Calculated properties

formula & case & functional & remark & result \\
\hline
bixbyite In2O3 & pair made of the indium vacancy and gallium replacing indium, charge -3, on the In site with 6 O at 2.18 Å and the In site with 6 O at 2.13 to 2.23 Å, atom: In with 6 O at 2.08 to 2.31 Å, 3.3 Å from the defect & r²SCAN ΔSCF & such values missed their lab check, which had only other elements & In 3d binding energy shift with respect to the corresponding site in the pristine bulk -1.24 eV; In 3d core-level shift with respect to the site-averaged pristine bulk value -1.23 eV; initial-state component of the indium 3d XPS chemical shift, referenced to the same crystallographic site in the defect-free host -1.25 eV; final-state relaxation contribution to the In 3d BE shift from the perfect-lattice value at the same site 0.01 eV \\
a-InGaZnO4 cooled at a rate of 270 × 10¹² K/s & In atom (with a share of the trapped electrons; neighbours O at 2.05, 2.21, 2.23, 2.26 and 2.39 Å; nearest metal In at 2.83 Å; 3.67 Å from the defect) at interstitial H (charge -1; as a hydroxyl; nearest metals Ga at 2.5 Å, In at 2.7 Å, Zn at 3.0 Å, In at 3.4 Å and In at 3.5 Å) & HSE06 ΔSCF on r²SCAN geometries & not checked against measurements; a learned potential made the glass; it may ionize in a larger cell; metals trap two of the electrons, and in HSE06 such forms are almost never as stable as charge +1; without the cell's charged background, about 0.2 eV higher per unit of positive charge & In 3d core-level binding energy shift relative to the In average in the defect-free film -0.69 eV \\
amorphous In-Ga-Zn-O (In:Ga:Zn = 4:1:1) & In atom (with a share of the trapped electrons; neighbours O at 2.11, 2.23, 2.27 and 2.32 Å; nearest metal Zn at 2.53 Å; 2.53 Å from the defect) at interstitial H (charge -1; as a hydroxyl; nearest metals Zn at 2.3 Å, In at 2.5 Å, In at 2.6 Å, In at 2.6 Å and In at 2.8 Å) & r²SCAN ΔSCF & not checked against measurements; a learned potential made the glass; it may ionize in a larger cell; metals trap two of the electrons, and in HSE06 such forms are almost never as stable as charge +1; without the cell's charged background, about 0.2 eV higher per unit of positive charge & In 3d core-level binding energy shift relative to the In average in the defect-free film -0.54 eV \\
amorphous In-Ga-Zn-O (In:Ga:Zn = 2:1:1) & In atom (neighbours O at 2.09, 2.12, 2.21 and 2.23 Å; H at 1.74 Å; nearest metal Zn at 3.28 Å; 1.74 Å from the defect) at interstitial H (charge -1; as H on metal; nearest metals In at 1.7 Å, Zn at 2.3 Å, Ga at 3.0 Å, In at 3.4 Å and In at 3.4 Å) & r²SCAN ΔSCF & not checked against measurements; a learned potential made the glass; usually not the lowest form at this charge; without the cell's charged background, about 0.2 eV higher per unit of positive charge & In 3d core-level binding energy shift relative to the In average in the defect-free film -0.51 eV \\
amorphous In-Ga-Zn-O (In:Ga:Zn = 10:1:1) & In atom (with a share of the trapped electrons; neighbours O at 2.16, 2.17, 2.18, 2.23 and 2.33 Å; nearest metal In at 3.15 Å; 2.03 Å from the defect) at an O vacancy (charge 0; the missing O was bonded to 3 In; nearest metals In at 1.9 Å, In at 2.0 Å, In at 2.3 Å, In at 3.5 Å and In at 3.8 Å) & LAK ΔSCF on r²SCAN geometries & not checked against measurements; a learned potential made the glass; it may ionize in a larger cell & In 3d core-level binding energy shift relative to the In average in the defect-free film -0.44 eV \\
amorphous In-Ga-Zn-O (In:Ga:Zn = 4:2:3) & metal with a share of the trapped electrons at interstitial H (charge -1; with two electrons trapped on metals) & r²SCAN ΔSCF & not checked against measurements; a learned potential made the glass; without the cell's charged background, about 0.2 eV higher per unit of positive charge; most sites may ionize in a larger cell; some sites include a lasting rearrangement of the glass; most sites are probably less stable than at charge +1 & mean In 3d core-level binding-energy shift over 28 In sites (relative to the In mean in the defect-free film) -0.48 eV; lowest In 3d chemical shift from the mean indium binding energy in the defect-free film (28 sites where the atom is indium) -0.98 eV; highest In 3d core-level shift among 28 In sites, relative to the mean In 3d binding energy of the defect-free film 0.09 eV; average In 3d binding energy shift of the 8 In atoms coordinated by 3 O, with respect to the In average in the defect-free film -0.45 eV; average In 3d binding energy shift of the 15 In atoms coordinated by 4 O, with respect to the In average in the defect-free film -0.49 eV; average In 3d binding energy shift of the 5 In atoms coordinated by 5 O, with respect to the In average in the defect-free film -0.47 eV \\
amorphous In-Ga-Zn-O (In:Ga:Zn = 5:1:3) & In atom (with a share of the trapped electrons; neighbours O at 2.10, 2.21, 2.27, 2.30 and 2.36 Å; nearest metal In at 2.75 Å; 2.64 Å from the defect) at interstitial H (charge -1; as a hydroxyl; nearest metals Zn at 2.6 Å, In at 2.6 Å, Zn at 3.0 Å, In at 3.0 Å and In at 3.2 Å) & r²SCAN ΔSCF & not checked against measurements; a learned potential made the glass; it may ionize in a larger cell; metals trap two of the electrons, and in HSE06 such forms are almost never as stable as charge +1; includes a lasting rearrangement of the glass; without the cell's charged background, about 0.2 eV higher per unit of positive charge & In 3d core-level binding energy shift relative to the In average in the defect-free film -0.48 eV \\